{"formula": "single Ag atom on free-standing ML 1T-SnS2 with a top-bottom S vacancy pair at the shortest possible separation", "case": "at its adsorption site", "xc": "r2SCAN+rVV10", "Hirshfeld moment of Ag [μB]": 0.06, "net spin moment [μB]": 1}